* ordered In0.8Ga0.2As (#44), (1 0 0) surface, 4.3 Å thick film: SCAN (remark: doubtful: it includes the strain energy of another functional's geometry) surface formation energy 0.47 J/m2
* Al4GeO8 (#12), (0 0 1) surface, 22.8 Å thick film: rigid-ion Morse (force field) surface formation energy 2.42 J/m2
* CuGaPCl (#160), (11-20) surface, 3.9 Å thick film: SevenNet-l3i5+D3(BJ) (machine-learned potential) surface formation energy 0.56 J/m2
* L10 NiFe (P4/mmm), (110) surface, 8.9 Å film: vdW-DF2 (remark: doubtful: it includes the strain energy of another functional's geometry) surface formation energy 2.09 J/m2
* BeZn2S2Se (Imm2), (010) surface, 11.1 Å film: DFT (PBEsol) surface formation energy 0.56 J/m2
* lithium metaaluminate (#92), (0 0 1) surface, 9.4 Å thick film: PBE+D3 (remark: doubtful: it includes the strain energy of another functional's geometry) surface formation energy 1.93 J/m2
* ordered Sr0.5Ca0.5 (#123), (1 1 0) surface, 14.4 Å thick film: DFT (PBE) surface formation energy 0.40 J/m2
* LiF (Fm-3m), (110) surface, 10.1 Å film: DFT (PBE) surface formation energy 0.75 J/m2; vs measured: LiF (Fm-3m): surface energy = 0.34 J/m² (single crystal)
* α-manganese(II) telluride, (11-20) surface, 4.2 Å thick film: DFT (PBEsol) (remark: not the ground state; doubtful: it includes the strain energy of another functional's geometry) surface formation energy 0.43 J/m2
* ordered Ga0.6Al0.4P (#8), (0 1 0) surface, 7.7 Å thick film: PET-OMat-S (machine-learned potential) surface formation energy 0.81 J/m2
* δ-titanium mononitride, (0 0 1) surface, 14.7 Å thick film: MEAM (force field) surface formation energy 1.77 J/m2
* CdV2O6 (C2/m), (010) surface, 5.4 Å film: DFT (r2SCAN) surface formation energy 0.48 J/m2
* B1 hafnium mononitride, (0 0 1) surface, 6.7 Å thick film: PET-OMAD-S (machine-learned potential) surface formation energy 1.40 J/m2
* IrSi (P213), (001) surface, 4.7 Å film: PET-MAD-S 1.6 (machine-learned potential) surface formation energy 1.46 J/m2
* K2Na3Cl5 (I4/mmm), (100) surface, 4.2 Å film: PBE+D3 (remark: doubtful: it includes the strain energy of another functional's geometry) surface formation energy 0.35 J/m2
* LiGaS2 (P-3m1), (10-10) surface, 9.2 Å film: PET-OMAD-S (machine-learned potential) surface formation energy 0.45 J/m2
* ordered Ge0.5Si0.5O2 (#14), (0 0 1) surface, 4.7 Å thick film: PBEsol+D3 (remark: doubtful: it includes the strain energy of another functional's geometry) surface formation energy 1.60 J/m2
* Mo5As4 (#87), (1 1 0) surface, 20.5 Å thick film: DFT (PBE) surface formation energy 0.96 J/m2
* Hf2TaC3 (I4/mmm), (001) surface, 20.4 Å film: SevenNet-0 (machine-learned potential) surface formation energy 1.59 J/m2
* VWCN (#160), (11-20) surface, 6.1 Å thick film: DFT (PBEsol) (remark: doubtful: it includes the strain energy of another functional's geometry) surface formation energy 2.46 J/m2
* Cu2NiSn (#31), (1 0 0) surface, 8.5 Å thick film: DFT (PBEsol) surface formation energy 1.25 J/m2
* CoPtNi (#156), (11-20) surface, 6.6 Å thick film: MACE-MPA-0 (machine-learned potential) surface formation energy 2.09 J/m2
* PdNiGe2 (#26), (0 1 0) surface, 18.0 Å thick film: DFT (PBEsol) surface formation energy 1.73 J/m2
* FeCu3 (#123), (1 1 0) surface, 7.2 Å thick film: DFT (PBE) surface formation energy 1.64 J/m2